Simulation summary

HSE06 ΔSCF on r2SCAN+rVV10 geometries predicts that a surface O atom (bonded to In, and to Ta of the adsorbate; accepting an H bond from O; 0.1 Å above the adsorbate-free surface's top heavy atom) beside intact adsorbed TaCl5 on amorphous InGaZnO₄ bearing 6.9 OH groups per square nanometer (0.86 nm⁻² coverage) (remark: its lab check passed, but had no case like this; one small patch, and a learned potential made the glass; the surface is metastable, as it has a lower form; at best metastable, as a reacted form is lower; a bond of the surface opens) has a binding energy E_b of the oxygen 1s level with respect to the vacuum level of the surface without adsorbates (calibrated to one measured line) of 535.20 eV and an oxygen 1s core-electron binding energy shift (ΔCEBE) from the same level in the substrate of 0.66 eV. PBEsol predicts that substitutional silicon in fcc Ir (Fm3̄m, #225) (remark: this method missed its lab check) has an Ω_rel of -1.6 Å³, a biaxial strain coefficient of the formation energy, (111) plane, tensile strain positive of 56 meV/% and a strain coefficient of the formation energy for uniaxial stress along [100], tension positive of 16 meV/%. r2SCAN-D4/SMD//B3LYP-D4 gives the reaction in water of the NH₂O⁻ anion with the silicon nitride model compound Si(NH₂)₃-NHSiH₃ to break the Si–N bond (3 additional explicit water molecules, 1 M etchant, associative mechanism) (remark: this method missed its lab check; the change with temperature is unreliable; ωB97M-V's Si-N barriers are far below those from measured etch rates) a decadic logarithm of the Eyring–Polanyi rate per bond in s⁻¹ at 80 °C with etchant at 1 mol dm⁻³ of 2.9. rev-vdW-DF2 gives Al(N(CH3)2)(dmap) adsorbed on Al-terminated θ-CuAl2(001) (dmap: 1-dimethylamino-2-propoxide) a length of the C–O bond in the adsorbed state of 1.44 Å, a length of the longest Al-N bond within the adsorbed species of 2.13 Å and a length of the longest C-N bond within the adsorbed species of 1.49 Å. RPBE//r2SCAN+rVV10 predicts that the etch step *AuF2 + *F → AuF3(g) (the Au is an adatom, and takes F from the terrace) on Au(111) with a terrace F density of 7.7 per nm² (lateral cell area of 1.16 nm²) (remark: not checked against measurements) has a net reaction energy after product desorption of 0.26 eV, an energy of reaction to the adsorbed products, desorption energy not included of 0.05 eV, a product desorption energy of 0.22 eV, a reaction energy with the product kept adsorbed in its lowest-energy geometry found of -0.21 eV and a desorption energy of the gaseous product from its lowest adsorbed form found of 0.48 eV. HSE06+rVV10 on r2SCAN+rVV10 geometries predicts that one Hf atom on defect-free freestanding single-layer 1T-ZrS₂ (remark: not checked against measurements) has a through-plane migration barrier across the sheet from the landing site of 2.22 eV. binary-encounter-Bethe (BEB) theory on Hartree-Fock orbitals with an ωB97M-V threshold predicts that gaseous Si(nPr)F2 (name: difluoro(propyl)silicon) (remark: not checked against measurements) has an electron-impact total ionization cross section (TICS) at 70 eV of 11.8 Å², an electron-impact total ionization cross section (TICS) at 100 eV of 11.9 Å², an electron-impact total ionization cross section (TICS) at 200 eV of 9.85 Å², an electron-impact total ionization cross section (TICS) at 500 eV of 6.00 Å² and an electron-impact total ionization cross section (TICS) at 1000 eV of 3.70 Å². DD-PBE0 predicts that interstitial H in amorphous In-Ga-Zn oxide (In:Ga:Zn = 5:1:6) (162-atom sample no. 5) (remark: a learned potential made the glass; the activation energy is too high, to judge by measurements) has an E_m (long-range, from the deepest site), q = +1 of 1.08 eV. rev-vdW-DF2 predicts that Ta adatom on a free-standing 1H-NbS₂ monolayer containing a single top-layer S vacancy (remark: not checked against measurements; from below, a trap on the path costs more to leave) has an activation energy for passing through the sheet from above, starting from the landing site of 1.37 eV and a bottom-to-top penetration barrier (E_b) from the as-landed adsorbed state of 1.48 eV. optB88-vdW//rev-vdW-DF2 gives the reaction H2* → 2 H* on Al/Ni-terminated NiAl(110) precovered with 7.5 Al(CH3) per nm² (simulation cell of 0.94 nm² in the surface plane) (remark: the same calculation in rev-vdW-DF2 missed its lab check on clean surfaces' barriers; the layer rearranges into a higher form than its reference, and a lower one may exist; a lower path, on which other bonds change too, may exist; DFT didn't follow the whole path) an activation energy (E_a) relative to the adsorbed reactant state of 1.53 eV, an E_a of the reverse step, with the products adsorbed apart as the reference of 1.51 eV, an apparent activation energy relative to the gas-phase reactant of 1.45 eV and an E_TS(covered) − E_TS(clean), both relative to the gas phase of 1.17 eV. r2SCAN+rVV10 predicts that a top In atom (originally bonded to 6 F) carrying 1 py (py = pyridine) on InF₃ (011̄2) (lateral cell area of 1.17 nm²) has a q_Bader(In) of 2.19 e, a combined Bader charge of the ligands of 0.17 e, a distance the In atom is displaced outwards of 0.18 Å, a shortest In-surface bond distance, d_min of 2.09 Å and a number of surface bonds retained by the In atom of 6. r2SCAN + a Boltzmann size-effect model predicts that Ru₂B₃ (P6₃/mmc, #194) ((112̄0)-oriented single crystal, current direction [11̄00], completely diffuse boundary scattering at the surfaces) (remark: not checked against measurements; its bulk resistivity comes from a calculation that missed its lab check) has a square-wire resistivity at 295 K and 5 nm linewidth of 28.9 uOhm cm, a square-wire resistivity at 295 K and 10 nm linewidth of 16.4 uOhm cm and a square-wire resistivity at 295 K and 20 nm linewidth of 10.1 uOhm cm.